* Ir at an Ti site in a-TiN, avg. over sites: DFT (r2SCAN) (remark: not checked against measurements; a learned potential made the glass; only 1 site gave a value; sites were chosen for an easy hop of the host's atom) binding energy of the solute–V_Ti pair at neighbouring sites (positive = bound) 0.00 eV, Q − Q_self for the vacancy hop, with Ti as the self-diffusing atom (barrier difference less binding) -0.07 eV